{"formula": "indium zinc oxide (amorphous, 5 In per 1 Zn)", "case": "Zn atom (bonded to 4 O; 2.93 Å from the defect) at interstitial H (charge -1; as H on metal; nearest metals In at 1.8 Å, Zn at 1.9 Å, In at 2.8 Å, Zn at 2.9 Å and In at 2.9 Å)", "xc": "r²SCAN", "remark": "not checked against measurements; a learned potential made the glass; usually not the lowest form at this charge; without the cell's charged background, about 0.2 eV higher per unit of positive charge; with the core hole its sign may differ", "initial-state Zn 1s core-level shift (CLS) from the mean Zn binding energy in the defect-free film [eV]": 0.13, "ΔE_B(Zn 1s, initial state) with respect to the same site in the defect-free cell [eV]": -0.06}
{"formula": "missing O atom near the interface of a HfO2 film on GaN(0001)", "case": "0.8 Å into the amorphous HfO2 from interface 1, the Ga face, (0001), of GaN against HfO2, at a site bonded to 1 Ga + 2 Hf", "xc": "r²SCAN", "remark": "one site in one model; includes a wider rearrangement of the stack; not converged with the cell's size; a lower structure may be missing; the same calculation in HSE06 missed its lab check", "disproportionation energy U_eff for 2 D^q → D^(q+1) + D^(q−1), q = +1 [eV]": 0.10}
{"formula": "reaction of BBr3 with CH3C(O)OH to form BBr2OC(CH3)(O) and HBr in the gas phase", "xc": "ωB97X-D3(BJ)", "ΔS_rxn at 298 K and 1 bar [J/(mol K)]": -8.5, "reaction zero-point energy change ΔE_ZPE [kJ/mol]": -11.2}
{"formula": "aluminum nitride (AlN)", "case": "substitutional technetium impurity at the aluminum site (Tc(Al)), charge +2, spin 1, about C3v symmetry, nucleus: N with 1 Tc at 1.94 Å and 3 Al at 1.96 Å, 1.94 Å from the atom with the most spin", "xc": "r2SCAN on HSE06 geometries", "quadrupolar coupling constant C_Q for nitrogen-14 [MHz]": 1.46, "atomic spin population (Voronoi partitioning) [electrons]": 0.116}
{"formula": "formation of Mo5Si3(s) + 3 CH3NCH2(g) + 30 CO(g) + 6 H2(g) from 5 Mo(CO)6(g) + 3 SiH3N(CH3)2(g)", "xc": "r2SCAN+rVV10//rev-vdW-DF2", "remark": "this method missed its lab check, putting depositions too far uphill", "reaction energy without zero-point or thermal corrections [eV]": 27.37, "reaction free energy ΔG(T = 200 °C, p_i = 1 bar for each gas) [eV]": 4.51, "reaction free energy ΔG(T = 300 °C, p_i = 1 bar for each gas) [eV]": 0.23, "reaction free energy ΔG(T = 400 °C, p_i = 1 bar for each gas) [eV]": -4.00}
{"formula": "α-cristobalite SiO2(101) with 4.9 single silanols per nm²", "case": "band of the O-H stretch of weakly hydrogen-bonded OH bonded to Si (the higher in wavenumber of 2 such; 2 modes per cell) at the reacting site before the step O-H* + HfCp2Me2 → O-Hf(C5H5)2Me* + CH4, 1.6 nm² cell", "xc": "r2SCAN+rVV10", "remark": "such values missed their lab check in r2SCAN+rVV10", "intensity-weighted average harmonic wavenumber [cm⁻¹]": 3773, "harmonic frequency of the deuterated isotopologue (D replacing H) [cm⁻¹]": 2748}
{"formula": "Ti(NMe2)4 adsorbed on GaN(0001), with NH2 on three in four of the top Ga atoms and NH3 on the rest", "case": "coverage 0.95 per nm², intact", "xc": "r2SCAN+rVV10", "remark": "not checked against measurements; the slab has an unscreened polarization field", "adsorption energy, defined as E(adsorbate/surface) − E(surface) − E(free adsorbate) [eV]": -0.72}
{"formula": "regular Ga atom (as a self-trapping site) near the interface of amorphous Al2O3 on amorphous InGa3Zn2O8", "case": "1.1 Å into the amorphous InGa3Zn2O8 from interface 1, at a site bonded to 4 O", "xc": "HSE", "remark": "one site in one model; shallow levels aren't counted", "stable defect charge from VBM to CBM of amorphous InGa3Zn2O8 [e]": 0.00}